{"compound": "Ni_Ru defect at the Σ9 (221)[1-10] symmetric tilt GB in CsCl-type RuAl", "system": "GB solute coverage = 1.25 atoms nm⁻²", "method": "RPBE", "remark": "not checked against measurements; the solute's site lies off the boundary plane", "segregation energy at the most favourable site relative to the corresponding bulk RuAl site, negative if bound [eV]": -0.01}